DFT results

Within DFT (PBEsol), GaMo₂ in I4/mmm, #139 is found to have a directionally averaged resistivity–mean free path product of 9.384 10⁻¹⁶ Ω m², an ab-plane ρ × λ of 9.970 10⁻¹⁶ Ω m², a (ρλ)_c of 8.396 10⁻¹⁶ Ω m², a Poisson's ratio (Voigt–Reuss–Hill average) of 0.310, a longitudinal acoustic velocity (polycrystalline average) of 5.953 km s⁻¹ and a speed of sound (shear waves, polycrystal) of 3.125 km s⁻¹.
ZnCuYMg in F4̄3m, #216 (in the MgScCuZn lattice) was studied in PET-MAD-S 1.6 (machine-learned potential) (remark: without LO-TO splitting), where its highest Γ-point phonon frequency equals 267 1/cm.
Within r2SCAN meta-GGA, ordered Cd₀.₂Zn₀.₈S₀.₈Se₀.₂ in R3m, #160 is found to have a mean atomic volume of 21.2 Å³/atom.
Mg₂SiS₄ in Fd3̄m, #227 was studied in r2SCAN+D3(BJ) (remark: without LO-TO splitting), where its highest Γ-point phonon frequency equals 479 1/cm.